With DFT (r2SCAN), we obtain for Ta substituting for Al at the Σ5 (310)[001] symmetric tilt grain boundary in CsCl-type RuAl (substituting for Al 0.9 Å from the boundary plane, one solute atom per 0.84 nm²) (remark: not checked against measurements) a bulk-to-segregation-site energy difference for the solute, substitutional in bulk RuAl as reference (negative = exothermic segregation) of 1.06 eV.
Calculations on Mn substituting for Ru at the coincidence interface of RuAl(110) with Ti-terminated TiN(111) (substituting on the most open Ru site, one solute atom per 1.64 nm², matched at 13:21 surface cells, rotated by 11.3°, TiN strained by 1.7% and -1.2%) with DFT (r2SCAN) (remark: not checked against measurements; an idealized interface, with no sites tried inside the TiN) yield a bulk-to-segregation-site energy difference for the solute, substitutional in bulk RuAl as reference (negative = exothermic segregation) of 0.64 eV.